Calculated properties

* Pt3Rh (space group P4/mmm, No. 123): LDA density of electronic states g(E) within roughly 0.2 eV on either side of the Fermi level 1.847 states/eV per atom
* AgScF4 (space group P4/mmm, No. 123): GGA-PBEsol frequency of the lowest Γ-point optical mode (negative values denote imaginary frequencies) 71.05 cm⁻¹, ⟨ε∞⟩ 3.150, static refractive index n(0) averaged over directions 1.775, Δn (ne − no) 0.024
* ordered Sn0.375Si0.125Ge0.5 (space group Cm, No. 8), at 0.5 GPa: GGA-PBEsol frequency of the lowest Γ-point optical mode (negative values denote imaginary frequencies) 29.76 cm⁻¹
* beta-GaSe, at 1 GPa: r2SCAN+D3(BJ) (remark: doubtful: the differences between the cells may be largely numerical noise or rounding) frequency of the lowest Γ-point optical mode (negative values denote imaginary frequencies) 21.65 cm⁻¹
* PbAuLa (space group P6_3mc, No. 186): r²SCAN elastic stiffness c44 42.11 GPa, Poisson's ratio (Voigt–Reuss–Hill average) 0.289, longitudinal wave velocity of the polycrystalline aggregate 3.201 km s⁻¹, polycrystalline transverse sound velocity 1.745 km s⁻¹, ΘD (elastic) 192.3 K
* AuZr6P2 (space group P-62m, No. 189): GGA-PBEsol density of electronic states g(E) within roughly 0.2 eV on either side of the Fermi level 0.740 states/eV per atom, Voigt–Reuss–Hill shear modulus 66.17 GPa, VRH-averaged elastic modulus E 171.7 GPa, elastic stiffness c11 227.2 GPa, elastic stiffness c12 102.8 GPa, elastic stiffness c13 102.9 GPa
* Li2GeSeTe (space group P2_1/m, No. 11): GGA-PBEsol effective mass of electrons 0.23 mₑ
* YGe2NbO8 (space group I-4m2, No. 119): GGA-PBEsol volume per atom 11.9 Å3/atom
* WP2 (space group Cmc2_1, No. 36), (100) in-plane biaxial strain of -1%: r²SCAN density of electronic states g(E) within roughly 0.2 eV on either side of the Fermi level 0.171 states/eV per atom, strain energy per atom 4.091 meV atom⁻¹, half-trace of the in-plane stress tensor (compression negative) -4.484 GPa
* NbTiZr2Ge2 (space group P-4m2, No. 115): HSE06 (remark: doubtful: it includes the strain energy of another functional's geometry) heat of formation -0.84 eV atom⁻¹
* SnIn3 (space group Pm-3m, No. 221): r²SCAN volume per atom 26.5 Å3/atom
* CuRuTi (space group I4mm, No. 107): r2SCAN-L volume per atom 14.0 Å3/atom